DFT results

Formula	Space group	System	Functional	Remark	Result
tetragonal PbTiO$_{3}$	P4mm, no. 99	interstitial K	HSE06	a lower state may be missing; this method missed its lab check on levels	300 K emission peak width (FWHM) for capture of a VBM hole by the 0 charge state 0.60 eV
single Ru adatom on Cl-covered Cu(111) (θ_Cl = 0.25 ML)	-	-	r2SCAN+rVV10	not checked against measurements; the search for paths was incomplete; the adatom is metastable, as it's lower once it enters or rearranges the surface; the added element's arrangement is assumed	E$_{a}$ for hopping along the fast-diffusion direction 0.401 eV
(001)-oriented monoclinic ZrO$_{2}$ after surface hydroxylation (7.5 × 10¹⁴ OH/cm² in bridging sites)	-	surface Zr atom (bonded to 6 O, and to N of the adsorbate; 1.0 Å below the adsorbate-free surface's top heavy atom) beside the adsorbed product of the step O-H* + O-Hf(NEtMe)3* → (O)2Hf(NEtMe)2* + HNEtMe (earlier: Hf(NEtMe)4 binds at O-H and loses NEtMe as HNEtMe), coverage 0.93 per nm²	r2SCAN+rVV10	the product may have lower forms	min. Zr-O bond distance 2.00 Å; maximum bond distance r$_{max}$(Zr–O) 2.38 Å; Zr–N bond length to the adsorbate 2.43 Å
metal-ferroelectric-metal stack of (111)-oriented Pca2_1 HfO$_{2}$ and Ag(111) electrodes at zero bias	-	6 cation planes thick, fcc Ag strained to fit the film, abrupt single-domain model, polarization counted from cubic fluorite	r2SCAN+rVV10	the same calculation in HSE06 missed its lab check; the electrode is strained by up to 7.0%; an electrode reconstructed	Schottky barrier for electrons Φ$_{Bn}$ (P away from the contact) 1.90 eV; electron injection barrier at the electrode to which the polarization points 1.32 eV; hole barrier height for polarization directed away from the interface 3.04 eV; Φ$_{p}$ (P pointing toward the interface) 3.62 eV